DFT results

mBEEF gives MgSc2Rh [P4/mmm] (on the lattice of MgSc2Co) a DOS within ~0.2 eV of EF of 0.691 states/eV per atom.
DFT-PBEsol gives tetragonal Ca2Pt2Pd2P3 [I-4m2, No. 119] a DOS within ~0.2 eV of EF of 0.415 states/eV per atom.